Computed values

* amorphous InGaZnO4 of low density (5.24 g/cm³), O atom (bonded to 3 In and 1 Zn; to 2 In and 1 Zn without the defect; 3.87 Å from the defect) at interstitial H (charge -1; as a hydroxyl; nearest metals In at 2.5 Å, In at 2.7 Å, Zn at 2.8 Å, In at 2.8 Å and In at 3.1 Å): HSE06 on r²SCAN geometries (remark: such values missed their lab check; a learned potential made the glass; metals trap two of the electrons, and in HSE06 such forms are almost never as stable as charge +1; includes a lasting rearrangement of the glass) ¹⁷O quadrupole coupling constant (C_Q) -2.08 MHz
* Ga₂O₃ in the amorphous phase, O atom (neighbours Ga at 1.79 Å (which has 4 O), Ga at 1.91 Å (5 O), Ga at 2.19 Å (4 O); 2.47 Å from the defect) at an O vacancy holding one H (charge -1; as H on metal; the missing O was bonded to 3 Ga; nearest metals Ga at 1.7 Å, Ga at 1.9 Å, Ga at 2.2 Å, Ga at 2.7 Å and Ga at 3.2 Å): LAK on r²SCAN geometries (remark: such values missed their lab check; a learned potential made the glass; metals trap two of the electrons, and in HSE06 such forms are almost never as stable as charge +1) ¹⁷O quadrupole coupling constant (C_Q) 5.21 MHz, EFG tensor asymmetry 0.67
* non-crystalline In-Ga oxide of metal composition In:Ga = 1:2, O atom (bonded to 2 In and 1 Ga; to 2 In and 2 Ga without the defect; 2.84 Å from the defect) at an O vacancy holding two H (charge 0; as two H on metals; the missing O was bonded to 1 In and 2 Ga; nearest metals Ga at 1.9 Å, In at 2.4 Å, In at 3.1 Å, Ga at 3.3 Å and Ga at 3.4 Å): LAK on r²SCAN geometries (remark: such values missed their lab check; a learned potential made the glass; includes a lasting rearrangement of the glass) ¹⁷O quadrupole coupling constant (C_Q) 5.30 MHz
* amorphous In-Ga oxide (In:Ga = 3:1), O atom (bonded to 3 In; 3.61 Å from the defect) at an O vacancy holding one H (charge +1; as H on metal; the missing O was bonded to 3 In and 1 Ga; nearest metals In at 2.1 Å, In at 2.4 Å, In at 2.5 Å, Ga at 3.2 Å and Ga at 3.4 Å): LAK on r²SCAN geometries (remark: such values missed their lab check; a learned potential made the glass; includes a lasting rearrangement of the glass) ¹⁷O quadrupole coupling constant (C_Q) 3.78 MHz
* amorphous In-Ga-Zn oxide (In:Ga:Zn = 5:1:3), O atom (bonded to 3 In and 1 Zn; 2.61 Å from the defect) at an O vacancy (charge +2; the missing O was bonded to 3 In and 1 Ga; nearest metals In at 2.3 Å, In at 2.3 Å, Ga at 2.5 Å, In at 2.6 Å and In at 3.4 Å): HSE06 on r²SCAN geometries (remark: such values missed their lab check; a learned potential made the glass) ¹⁷O quadrupole coupling constant (C_Q) 3.42 MHz
* amorphous In-Ga-Zn-O (In:Ga:Zn = 1:4:1), O atom (bonded to 3 In; 2.80 Å from the defect) at interstitial H (charge +1; as a hydroxyl; nearest metals Ga at 2.4 Å, Ga at 2.5 Å, Ga at 2.6 Å, Ga at 2.6 Å and In at 2.7 Å): LAK on r²SCAN geometries (remark: such values missed their lab check; a learned potential made the glass) ¹⁷O quadrupole coupling constant (C_Q) 5.70 MHz
* amorphous In-Ga-Zn-O (In:Ga:Zn = 1:3:2), O atom (bonded to 1 Ga and 2 Zn; 1.89 Å from the defect) at interstitial H (charge +1; as a hydroxyl; nearest metals Zn at 2.5 Å, In at 2.7 Å, Zn at 2.8 Å, Ga at 3.0 Å and Zn at 3.0 Å): r2SCAN meta-GGA (remark: such values missed their lab check; a learned potential made the glass; the sign means little, as η is near 1) ¹⁷O quadrupole coupling constant (C_Q) -3.58 MHz, EFG tensor asymmetry 0.92
* amorphous In-Ga-Zn oxide (In:Ga:Zn = 3:1:2), O atom (bonded to 1 In, 1 Ga and 1 Zn at 1.83 to 2.04 Å), defect-free, quenched sample 5: r2SCAN meta-GGA (remark: such values missed their lab check; a learned potential made the glass) ¹⁷O quadrupole coupling constant (C_Q) 3.96 MHz, EFG tensor asymmetry 0.59
* amorphous In-Ga-Zn-O (In:Ga:Zn = 5:1:6), O atom (bonded to 2 In and 2 Zn; 2.27 Å from the defect) at interstitial H (charge +1; as a hydroxyl; nearest metals Zn at 2.3 Å, In at 2.4 Å, In at 2.5 Å, Zn at 2.6 Å and In at 3.0 Å): LAK on r²SCAN geometries (remark: such values missed their lab check; a learned potential made the glass) ¹⁷O quadrupole coupling constant (C_Q) 0.97 MHz
* amorphous In-Ga-Zn oxide (In:Ga:Zn = 1:2:1), O atom (bonded to 1 In, 1 Ga and 2 Zn; 3.37 Å from the defect) at an O vacancy (charge 0; the missing O was bonded to 2 Ga and 1 Zn; nearest metals Ga at 1.5 Å, Ga at 1.6 Å, Zn at 2.1 Å, Zn at 3.4 Å and Ga at 3.5 Å): LAK on r²SCAN geometries (remark: such values missed their lab check; a learned potential made the glass; the sign means little, as η is near 1) ¹⁷O quadrupole coupling constant (C_Q) -1.98 MHz
* amorphous In-Ga-Zn-O (In:Ga:Zn = 2:1:2), O atom (bonded to 2 In and 2 Zn at 1.98 to 2.12 Å), defect-free, melt-quenched sample 2: HSE06 on r²SCAN geometries (remark: such values missed their lab check; a learned potential made the glass) ¹⁷O quadrupole coupling constant (C_Q) 3.32 MHz
* non-crystalline In-Zn oxide of metal composition In:Zn = 2:1, O atom (bonded to 2 In and 2 Zn; 2.80 Å from the defect) at an O vacancy (charge 0; the missing O was bonded to 2 In and 2 Zn; nearest metals In at 1.7 Å, Zn at 2.2 Å, In at 2.4 Å, Zn at 2.6 Å and Zn at 3.3 Å): r2SCAN meta-GGA (remark: such values missed their lab check; a learned potential made the glass) ¹⁷O quadrupole coupling constant (C_Q) -2.57 MHz, EFG tensor asymmetry 0.49
* non-crystalline In-Zn oxide of metal composition In:Zn = 1:1, O atom (neighbours Zn at 2.04 Å (which has 4 O), Zn at 2.07 Å (4 O), In at 2.15 Å (5 O), In at 2.21 Å (6 O); 2.74 Å from the defect) at an O vacancy (charge 0; the missing O was bonded to 2 In and 2 Zn; nearest metals Zn at 1.6 Å, In at 2.0 Å, Zn at 2.1 Å, In at 2.3 Å and Zn at 3.4 Å): r2SCAN meta-GGA (remark: such values missed their lab check; a learned potential made the glass; it may ionize in a larger cell) ¹⁷O quadrupole coupling constant (C_Q) 2.50 MHz, EFG tensor asymmetry 0.81
* amorphous In-Ga-Zn oxide (In:Ga:Zn = 2:1:1), O atom (bonded to 1 In and 2 Ga; 3.35 Å from the defect) at interstitial H (charge +1; as a hydroxyl; nearest metals Ga at 2.4 Å, In at 2.7 Å, In at 2.8 Å, Ga at 2.9 Å and Zn at 3.0 Å): r2SCAN meta-GGA (remark: such values missed their lab check; a learned potential made the glass) ¹⁷O quadrupole coupling constant (C_Q) 6.11 MHz, EFG tensor asymmetry 0.54
* amorphous In-Zn oxide (In:Zn = 1:3), O atom (bonded to 1 In and 3 Zn at 1.90 to 2.13 Å), defect-free, quenched sample 2: LAK on r²SCAN geometries (remark: such values missed their lab check; a learned potential made the glass) ¹⁷O quadrupole coupling constant (C_Q) 1.72 MHz
* amorphous In-Ga-Zn-O (In:Ga:Zn = 2:2:1), O atom (bonded to 2 In and 1 Zn; 3.58 Å from the defect) at interstitial H (charge -1; as a hydroxyl; nearest metals Ga at 2.3 Å, Ga at 2.8 Å, In at 2.9 Å, Zn at 2.9 Å and In at 3.3 Å): r2SCAN meta-GGA (remark: such values missed their lab check; a learned potential made the glass; metals trap two of the electrons, and in HSE06 such forms are almost never as stable as charge +1; includes a lasting rearrangement of the glass) ¹⁷O quadrupole coupling constant (C_Q) 5.80 MHz, EFG tensor asymmetry 0.34
* amorphous In-Ga-Zn-O (In:Ga:Zn = 2:3:1), O atom (bonded to 2 Ga; to 2 Ga and 1 Zn without the defect; 2.67 Å from the defect) at interstitial H (charge -1; as H on metal; nearest metals Ga at 1.6 Å, Zn at 1.7 Å, Ga at 2.5 Å, Ga at 3.0 Å and In at 3.0 Å): r2SCAN meta-GGA (remark: such values missed their lab check; a learned potential made the glass; usually not the lowest form at this charge; includes a lasting rearrangement of the glass) ¹⁷O quadrupole coupling constant (C_Q) 4.59 MHz, EFG tensor asymmetry 0.81
* amorphous In-Zn oxide (In:Zn = 1:2), O atom (bonded to 1 In and 3 Zn; 2.91 Å from the defect) at an O vacancy holding one H (charge +1; as H on metal; the missing O was bonded to 4 In; nearest metals In at 1.9 Å, In at 2.2 Å, In at 2.5 Å, Zn at 2.9 Å and In at 2.9 Å): LAK on r²SCAN geometries (remark: such values missed their lab check; a learned potential made the glass) ¹⁷O quadrupole coupling constant (C_Q) -2.12 MHz
* amorphous In-Ga-Zn-O (In:Ga:Zn = 4:2:3), O atom (bonded to 1 In and 2 Ga; 3.28 Å from the defect) at an O vacancy (charge 0; the missing O was bonded to 2 In and 2 Ga; nearest metals Ga at 1.5 Å, Ga at 1.9 Å, In at 2.4 Å, In at 2.5 Å and Zn at 3.5 Å): HSE06 on r²SCAN geometries (remark: such values missed their lab check; a learned potential made the glass; it may ionize in a larger cell) ¹⁷O quadrupole coupling constant (C_Q) 5.86 MHz
* amorphous In-Zn oxide (In:Zn = 1:5), O atom (bonded to 1 In and 3 Zn; 3.20 Å from the defect) at interstitial H (charge -1; as a hydroxyl; nearest metals Zn at 2.3 Å, Zn at 2.3 Å, Zn at 2.6 Å, Zn at 2.7 Å and Zn at 2.9 Å): LAK on r²SCAN geometries (remark: such values missed their lab check; a learned potential made the glass; it may ionize in a larger cell; metals trap two of the electrons, and in HSE06 such forms are almost never as stable as charge +1) ¹⁷O quadrupole coupling constant (C_Q) -2.72 MHz
* amorphous In-Ga-Zn-O (In:Ga:Zn = 1:1:2), O atom (bonded to 2 In and 2 Zn at 2.02 to 2.26 Å), defect-free, melt-quenched sample 2: r²SCAN with semicore states (remark: such values missed their lab check; a learned potential made the glass; the sign means little, as η is near 1) ¹⁷O quadrupole coupling constant (C_Q) 3.07 MHz
* non-crystalline Ga-Zn oxide of metal composition Ga:Zn = 1:1, O atom (bonded to 3 Ga; 2.50 Å from the defect) at interstitial H (charge -1; as H on metal; nearest metals Zn at 1.6 Å, Zn at 1.9 Å, Ga at 2.2 Å, Ga at 3.0 Å and Ga at 3.1 Å): r2SCAN meta-GGA (remark: such values missed their lab check; a learned potential made the glass; usually not the lowest form at this charge) ¹⁷O quadrupole coupling constant (C_Q) 6.51 MHz, EFG tensor asymmetry 0.39
* amorphous In-Ga-Zn-O (In:Ga:Zn = 1:1:4), O atom (bonded to 2 In and 2 Zn at 1.97 to 2.19 Å), defect-free, melt-quenched sample 2: r²SCAN with semicore states (remark: such values missed their lab check; a learned potential made the glass) ¹⁷O quadrupole coupling constant (C_Q) 1.81 MHz
* amorphous Ga-Zn oxide (Ga:Zn = 2:1), O atom (bonded to 3 Ga; 3.27 Å from the defect) at an O vacancy holding two H (charge +2; as one H on metal and a hydroxyl; the missing O was bonded to 3 Ga; nearest metals Ga at 1.6 Å, Ga at 2.0 Å, Ga at 2.3 Å, Zn at 3.1 Å and Ga at 3.2 Å): HSE06 on r²SCAN geometries (remark: such values missed their lab check; a learned potential made the glass) ¹⁷O quadrupole coupling constant (C_Q) 5.18 MHz
* amorphous In-Ga-Zn-O (In:Ga:Zn = 10:1:1), O atom (bonded to 2 In and 1 Ga at 1.84 to 2.08 Å), defect-free, melt-quenched sample 4: r²SCAN with semicore states (remark: such values missed their lab check; a learned potential made the glass) ¹⁷O quadrupole coupling constant (C_Q) 5.86 MHz
* amorphous In-Ga-Zn-O (In:Ga:Zn = 1:3:6), O atom (bonded to 1 In, 1 Ga and 1 Zn; 3.46 Å from the defect) at an O vacancy (charge +2; the missing O was bonded to 1 In, 2 Ga and 1 Zn; nearest metals Zn at 2.3 Å, In at 2.6 Å, Ga at 2.8 Å, Ga at 2.9 Å and Ga at 3.1 Å): LAK on r²SCAN geometries (remark: such values missed their lab check; a learned potential made the glass) ¹⁷O quadrupole coupling constant (C_Q) 6.26 MHz
* non-crystalline In-Ga oxide of metal composition In:Ga = 1:1, O atom (bonded to 2 In and 2 Ga; 3.82 Å from the defect) at an O vacancy holding one H (charge +1; as H on metal; the missing O was bonded to 1 In and 2 Ga; nearest metals Ga at 1.8 Å, Ga at 2.2 Å, In at 2.5 Å, Ga at 2.8 Å and In at 3.6 Å): LAK on r²SCAN geometries (remark: such values missed their lab check; a learned potential made the glass) ¹⁷O quadrupole coupling constant (C_Q) 2.12 MHz
* In₂O₃ in the amorphous phase, O atom (bonded to 3 In at 2.05 to 2.14 Å), defect-free, melt-quenched sample 3: r²SCAN with semicore states (remark: such values missed their lab check; a learned potential made the glass) ¹⁷O quadrupole coupling constant (C_Q) 3.36 MHz
* amorphous In-Ga-Zn-O (In:Ga:Zn = 3:1:1), O atom (bonded to 3 In at 2.07 to 2.12 Å), defect-free, melt-quenched sample 2: r2SCAN meta-GGA (remark: such values missed their lab check; a learned potential made the glass) ¹⁷O quadrupole coupling constant (C_Q) 6.09 MHz, EFG tensor asymmetry 0.27